{"formula": "Sn_Ni substitutional defect at the coincidence interface between NiAl(110) and O-terminated SiO2(0001) (α-quartz)", "case": "minimum-energy site, areal solute density 1/1.74 nm⁻², commensurate 15:8 surface cells, θ = 30°, ε(SiO2) = 2.9%, 0.8%", "xc": "r2SCAN meta-GGA", "remark": "an idealized interface, with no sites tried inside the SiO2; the partner has distorted", "smallest Sn-Ni spacing around the Sn solute [Å]": 2.48, "smallest Sn-Al spacing around the Sn solute [Å]": 2.83, "smallest Sn-O spacing around the Sn solute [Å]": 3.19, "net Bader charge of the Sn solute [e]": -0.02, "Sn solute Voronoi volume [Å³]": 18.0}